Q: What does r2SCAN give for orthorhombic calcium hafnium oxide?
A: The ρ is 6.99 g cm⁻³, the formation energy with respect to competing phases is -38 meV atom⁻¹ and the atomisation energy per atom is 7.07 eV/atom.

Task: estimate the r2SCAN+rVV10 result for Hg3CdS4 [I-42m].
Answer: ρ 6.87 g cm⁻³, formation energy with respect to competing phases 35 meV atom⁻¹ and atomisation energy per atom 2.33 eV/atom

Q: What does r2SCAN+rVV10 give for B2 ScRh?
A: The ρ is 7.50 g cm⁻³, the formation energy with respect to competing phases is -137 meV atom⁻¹, the atomisation energy per atom is 6.08 eV/atom and the density of states at the Fermi level is 0.27 per eV per atom.

Task: estimate the r2SCAN0 result for Ba₁₆O₁₅Cl [Im3̄m, no. 229].
Answer: ρ 5.94 g cm⁻³ and formation energy with respect to competing phases 43 meV atom⁻¹

Task: estimate the r2SCAN+D4 result for Ti₂PTe₂ [R3̄m, no. 166].
Answer: ρ 5.68 g cm⁻³, formation energy with respect to competing phases -11 meV atom⁻¹ and density of states at the Fermi level 0.39 per eV per atom

Task: estimate the r2SCAN result for TbPd5Ga2 [I4/mmm].
Answer: ρ 10.89 g cm⁻³, formation energy with respect to competing phases 8 meV atom⁻¹ and density of states at the Fermi level 0.23 per eV per atom

Q: What does r2SCAN give for Ca₄AsCl₅ [C2/m, no. 12]?
A: The ρ is 2.43 g cm⁻³, the formation energy with respect to competing phases is 16 meV atom⁻¹ and the atomisation energy per atom is 4.20 eV/atom.

Task: estimate the r2SCAN result for ordered Mn₂Ga₀.₅Al₀.₅ [P1̄, no. 2].
Answer: ρ 6.09 g cm⁻³, formation energy with respect to competing phases 33 meV atom⁻¹, atomisation energy per atom 3.41 eV/atom and density of states at the Fermi level 0.61 per eV per atom